First-principles data

Compound  Space group  Case  Theory  Remark  Result
ordered Al0.625Ga0.375Te0.5Se0.5  -  freestanding sheet, +0.8% biaxial strain in its plane  DFT (PBEsol)  -  energy relative to the unstrained cell 0.854 meV/atom; mean in-plane stress, positive in tension 0.628 N/m
rutile MgF2  -  -1.2% biaxial strain in the (001) plane  PBE+D3  -  energy relative to the unstrained cell 1.774 meV/atom; mean in-plane stress, positive in tension -2.090 GPa
ordered In0.5Ga0.5N  No. 31  -2% uniaxial strain along [010]  DFT (PBE)  -  energy relative to the unstrained cell 3.613 meV/atom; uniaxial stress, positive in tension -4.071 GPa
BiSbTe3  No. 11  -0.5% biaxial strain in the (001) plane  DFT-LDA  -  energy relative to the unstrained cell 0.327 meV/atom; mean in-plane stress, positive in tension -0.341 GPa
ordered Hg0.5Zn0.5S  No. 186  +2.4% uniaxial strain along [11-20]  r2SCAN meta-GGA  -  energy relative to the unstrained cell 2.292 meV/atom; uniaxial stress, positive in tension 1.349 GPa
rock-salt AgCl  -  +0.8% biaxial strain in the (111) plane  DFT (PBE)  -  energy relative to the unstrained cell 0.223 meV/atom; mean in-plane stress, positive in tension 0.247 GPa
CdZnSnO4  Imma  -1.6% biaxial strain in the (010) plane  DFT (PBEsol)  -  energy relative to the unstrained cell 4.843 meV/atom; mean in-plane stress, positive in tension -3.593 GPa
GeSe2  No. 43  +1.5% biaxial strain in the (001) plane  SevenNet-0 (machine-learned potential)  doubtful: it relaxed to a cell whose proportions differ from the given one's by over 8%  energy relative to the unstrained cell 0.729 meV/atom; mean in-plane stress, positive in tension 0.213 GPa
hafnium niobium oxide Hf3NbO8  No. 38  +2.25% biaxial strain in the (001) plane, other dimensions held  WC  -  energy relative to the unstrained cell 20.83 meV/atom; mean in-plane stress, positive in tension 13.30 GPa
ordered Mg0.5Zn0.5Te  No. 156  +4.5% biaxial strain in the (11-20) plane, other dimensions held  LAK  -  energy relative to the unstrained cell 36.88 meV/atom; mean in-plane stress, positive in tension 3.624 GPa
tantalum molybdenum nitride TaMoN  No. 129  -0.75% biaxial strain in the (110) plane  MACE-MPA-0 (machine-learned potential)  -  energy relative to the unstrained cell 2.137 meV/atom; mean in-plane stress, positive in tension -3.781 GPa
Ga3AlO6  Cm  +1% uniaxial strain along [001]  SevenNet-0+D3(BJ) (machine-learned potential)  -  energy relative to the unstrained cell 0.663 meV/atom; uniaxial stress, positive in tension 2.048 GPa
gallium aluminum arsenide GaAl2As3  No. 156  -2% biaxial strain in the (11-20) plane  PET-OMAD-S (machine-learned potential)  -  energy relative to the unstrained cell 7.930 meV/atom; mean in-plane stress, positive in tension -2.797 GPa
ordered SrHf0.5Ti0.5O3  No. 87  +3% biaxial strain in the (110) plane, other dimensions held  MACE-MPA-0 (machine-learned potential)  -  energy relative to the unstrained cell 27.48 meV/atom; mean in-plane stress, positive in tension 10.38 GPa
tetragonal BaTiO3  -  +1.6% biaxial strain in the (110) plane, other dimensions held  PET-OMat-S+D3(BJ) (machine-learned potential)  -  energy relative to the unstrained cell 5.864 meV/atom; mean in-plane stress, positive in tension 4.282 GPa
scandium aluminum nitride Sc2AlN3  No. 164  -0.8% uniaxial strain along [0001]  DFT (PBE)  -  energy relative to the unstrained cell 1.021 meV/atom; uniaxial stress, positive in tension -3.511 GPa